Computed values

Q: What does r2SCAN give for Zn5TeSe4 (I-4m2)?
A: The calculated energy gap is 1.58 eV.

Task: estimate the HSE06 with spin-orbit coupling where it matters, at 300 K result for Cu₂SiSe₃ (Cc, #9) (carriers: electrons).
Answer: n-type DOS effective mass m_d* at the HSE06 level 0.17 m₀

Task: estimate the r2SCAN result for BaRh2Cu (R3m).
Answer: atomic volume 22.6 Å^3/atom

Task: estimate the r2SCAN result for K₂Se₂ (P-62m, #189).
Answer: formation energy -1.12 eV per atom